DFT results

gallium nitride, interstitial F next to Ga-site Ca, charge -1, spin 1/2, about C1 symmetry, nucleus: Ga with 4 N at 1.93 to 1.95 Å, 4.5 Å from the atom with the most spin by r2SCAN on HSE06 geometries => ⁶⁹Ga nuclear quadrupole coupling eQV_zz/h -5.46 MHz, integrated spin magnetization in the atom's Voronoi volume 0.009 electrons